Compound  System  Functional  Remark  Initial-state Zn 1s binding energy relative to the average for zinc in the defect-free film [eV]  Defect-induced initial-state shift in the Zn 1s binding energy of the same atom [eV]
low-density non-crystalline InGaZnO4 (mass density 5.24 g/cm³)  Zn atom (with a share of the trapped electrons; neighbours O at 1.95 and 2.18 Å; H at 1.97 Å; nearest metal In at 2.61 Å; 1.47 Å from the defect) at an O vacancy holding one H (charge -1; as H on metal; the missing O was bonded to 1 In, 1 Ga and 1 Zn; nearest metals Zn at 1.5 Å, Ga at 1.9 Å, In at 2.2 Å, Zn at 2.7 Å and In at 3.1 Å)  r2SCAN  not checked against measurements; a learned potential made the glass; metals trap two of the electrons, and in HSE06 such forms are almost never as stable as charge +1; without the cell's charged background, about 0.2 eV higher per unit of positive charge; with the core hole its sign may differ  1.34  0.83